Calculated properties

1. SrPbHf2O6 (P4/mmm): LDA density ρ 9.312 g/cm³, average nearest-neighbor distance ⟨d_NN⟩ 2.190 Å, cell length a 4.054 Å, c 8.113 Å, mean bond length between the Pb site and its 12 nearest neighbours 2.892 Å
2. L12 Pt3Ga: LDA density ρ 18.75 g/cm³, average nearest-neighbor distance ⟨d_NN⟩ 2.737 Å, cell length a 3.871 Å, mean bond length between the Ga site and its 12 nearest neighbours 2.737 Å; vs experiment: a = 3.893 Å (L1_2)
3. TaV2NbSi4 (Pmmm): GGA-PBEsol density ρ 7.193 g/cm³, average nearest-neighbor distance ⟨d_NN⟩ 2.535 Å, cell length a 3.381 Å, unit-cell parameter b 4.408 Å, c 7.560 Å, mean bond length between the V site and its 12 nearest neighbours 2.739 Å
4. ordered Cs0.25Rb0.75Au (P4/mmm), P4/mmm ordered phase, 50% dissimilar pairs: r²SCAN density ρ 6.841 g/cm³, average nearest-neighbor distance ⟨d_NN⟩ 3.572 Å
5. Ga2AlN3 (P3m1): GGA-PBEsol density ρ 5.212 g/cm³, average nearest-neighbor distance ⟨d_NN⟩ 1.918 Å, cell length a 3.152 Å, c 7.719 Å, mean bond length between the N site and its 4 nearest neighbours 1.930 Å
6. Chevrel-phase Mo6TlS8: r²SCAN density ρ 5.871 g/cm³, average nearest-neighbor distance ⟨d_NN⟩ 2.446 Å, cell length a 9.312 Å, c 11.71 Å, mean first-shell distance at the S site 2.479 Å
7. SnCdO2 (P4/nmm): PBE+D3(BJ) density ρ 6.729 g/cm³, average nearest-neighbor distance ⟨d_NN⟩ 2.241 Å, cell length a 4.053 Å, mean bond length between the Cd site and its 4 nearest neighbours 2.224 Å
8. TaNbBi2 (Imm2): GGA-PBEsol density ρ 12.85 g/cm³, average nearest-neighbor distance ⟨d_NN⟩ 2.850 Å, cell length a 3.774 Å, unit-cell parameter b 3.833 Å, c 12.36 Å, mean bond length between the Bi site and its 6 nearest neighbours 2.856 Å
9. HgZrTa2O8 (Cm): GGA-PBE density ρ 7.850 g/cm³, average nearest-neighbor distance ⟨d_NN⟩ 1.987 Å, cell length a 15.93 Å, unit-cell parameter b 3.787 Å, c 5.492 Å, conventional-cell β 93.61 deg
10. ordered Sn0.25Si0.75O2 (C2): GGA-PBE density ρ 2.800 g/cm³, average nearest-neighbor distance ⟨d_NN⟩ 1.657 Å, cell length a 7.329 Å, unit-cell parameter b 7.298 Å, c 7.339 Å, conventional-cell β 90.43 deg
11. CuAlTe2 (R-3m): GGA-PBE density ρ 6.319 g/cm³, average nearest-neighbor distance ⟨d_NN⟩ 2.825 Å, cell length a 4.009 Å, c 19.59 Å, mean bond length between the Al site and its 6 nearest neighbours 2.846 Å; vs experiment: CuAlTe2 (chalcopyrite, I-42d): density = 5.5 g/cm³
12. Si2P2O (Cmc2_1): GGA-PBE density ρ 2.350 g/cm³, average nearest-neighbor distance ⟨d_NN⟩ 1.896 Å, cell length a 10.09 Å, unit-cell parameter b 6.364 Å, c 5.905 Å, mean bond length between the P site and its 3 nearest neighbours 2.254 Å
13. GeHf2N4 (Pm): GGA-PBEsol density ρ 7.851 g/cm³, average nearest-neighbor distance ⟨d_NN⟩ 1.944 Å, cell length a 8.075 Å, unit-cell parameter b 3.353 Å, c 8.508 Å, conventional-cell β 116.9 deg
14. Zr6VTe2 (P-62m): GGA-PBEsol density ρ 7.544 g/cm³, average nearest-neighbor distance ⟨d_NN⟩ 2.816 Å, cell length a 7.726 Å, c 3.634 Å, mean bond length between the V site and its 6 nearest neighbours 2.622 Å
15. Ni2Ga3 (P-3m1): GGA-PBEsol density ρ 8.027 g/cm³, average nearest-neighbor distance ⟨d_NN⟩ 2.417 Å, cell length a 4.006 Å, c 4.860 Å, mean first-shell distance at the Ga site 2.606 Å; vs experiment: a = 4.06, c = 4.9 Å (D5_13 type)
16. KScPb2O6 (Amm2): r²SCAN density ρ 6.460 g/cm³, average nearest-neighbor distance ⟨d_NN⟩ 2.169 Å, cell length a 8.437 Å, unit-cell parameter b 5.889 Å, c 6.151 Å, mean bond length between the Pb site and its 6 nearest neighbours 2.165 Å
17. Ti2CoAl (P4/mmm): GGA-PBEsol density ρ 5.375 g/cm³, average nearest-neighbor distance ⟨d_NN⟩ 2.662 Å, cell length a 3.989 Å, c 3.526 Å, mean bond length between the Co site and its 12 nearest neighbours 2.715 Å
18. Pb3SnO4 (Imma): rev-vdW-DF2 density ρ 8.375 g/cm³, average nearest-neighbor distance ⟨d_NN⟩ 2.274 Å, cell length a 5.618 Å, unit-cell parameter b 5.635 Å, c 20.15 Å
19. Ga3InB2N6 (P3m1): rev-vdW-DF2 density ρ 5.334 g/cm³, average nearest-neighbor distance ⟨d_NN⟩ 1.857 Å, cell length a 2.877 Å, c 18.66 Å, mean bond length between the In site and its 4 nearest neighbours 2.446 Å
20. Cr5B2Si (I4/mcm): r²SCAN density ρ 6.467 g/cm³, average nearest-neighbor distance ⟨d_NN⟩ 2.111 Å, cell length a 5.553 Å, c 10.31 Å, mean first-shell distance at the Cr site 2.305 Å
21. NiSc (Pm-3m), -1.5% biaxial strain in the (001) plane: r²SCAN density ρ 5.597 g/cm³, average nearest-neighbor distance ⟨d_NN⟩ 2.714 Å, shortest Sc–neighbor distance in the first coordination shell 2.714 Å, longest Sc–neighbour distance in the first coordination sphere 2.714 Å, ε_zz (z normal to the (001) plane) 1.350 %
22. NiCu (P-6m2): GGA-PBEsol density ρ 9.434 g/cm³, average nearest-neighbor distance ⟨d_NN⟩ 2.463 Å, cell length a 2.463 Å, c 4.094 Å, mean bond length between the Ni site and its 12 nearest neighbours 2.478 Å
23. Ni2GeO4 (Fd-3m), +1.6% biaxial strain in the (001) plane: GGA-PBEsol density ρ 6.030 g/cm³, average nearest-neighbor distance ⟨d_NN⟩ 1.868 Å, shortest Ge–neighbor distance in the first coordination shell 1.805 Å, longest Ge–neighbour distance in the first coordination sphere 1.805 Å, ε_zz (z normal to the (001) plane) -1.669 %
24. CsRbSn2Cl6 (P4/mmm): GGA-PBE density ρ 3.123 g/cm³, average nearest-neighbor distance ⟨d_NN⟩ 3.033 Å, cell length a 5.622 Å, c 11.25 Å, mean bond length between the Cl site and its 2 nearest neighbours 2.812 Å
25. SnC (P6_3mc): GGA-PBEsol density ρ 6.811 g/cm³, average nearest-neighbor distance ⟨d_NN⟩ 2.179 Å, cell length a 3.558 Å, c 23.26 Å, mean bond length between the Sn site and its 4 nearest neighbours 2.179 Å
26. HfNbC2 (P4/mmm): GGA-PBE density ρ 10.32 g/cm³, average nearest-neighbor distance ⟨d_NN⟩ 2.274 Å, cell length a 3.233 Å, c 4.549 Å, mean bond length between the Hf site and its 6 nearest neighbours 2.282 Å
27. GeSc2S2Te2 (Imm2): GGA-PBE density ρ 4.135 g/cm³, average nearest-neighbor distance ⟨d_NN⟩ 2.562 Å, cell length a 5.371 Å, unit-cell parameter b 5.696 Å, c 12.65 Å, mean first-shell distance at the Sc site 2.785 Å
28. Cu2Fe2PAs (P4mm): GGA-PBEsol density ρ 8.126 g/cm³, average nearest-neighbor distance ⟨d_NN⟩ 2.259 Å, cell length a 3.382 Å, c 6.159 Å, mean first-shell distance at the Fe site 2.616 Å
29. 1T-HfSe2 (P-3m1): PBE+D3(BJ) density ρ 7.692 g/cm³, average nearest-neighbor distance ⟨d_NN⟩ 2.666 Å, cell length a 3.713 Å, c 6.083 Å, mean bond length between the Se site and its 3 nearest neighbours 2.666 Å; vs experiment: density = 7.46 g/cm³, a = 3.742, c = 6.16 Å
30. MnZrO3 (R-3): GGA-PBEsol density ρ 5.385 g/cm³, average nearest-neighbor distance ⟨d_NN⟩ 2.049 Å, cell length a 5.393 Å, c 14.26 Å, mean bond length between the Zr site and its 6 nearest neighbours 2.105 Å
31. CaB2PtO6 (R-3): GGA-PBE density ρ 5.337 g/cm³, average nearest-neighbor distance ⟨d_NN⟩ 1.551 Å, cell length a 4.843 Å, c 16.21 Å, mean bond length between the Pt site and its 6 nearest neighbours 2.034 Å
32. ordered GeS1.5Te0.5 (R-3m): GGA-PBEsol density ρ 4.817 g/cm³, average nearest-neighbor distance ⟨d_NN⟩ 2.481 Å, cell length a 7.319 Å, c 16.45 Å, mean bond length between the Ge site and its 6 nearest neighbours 2.520 Å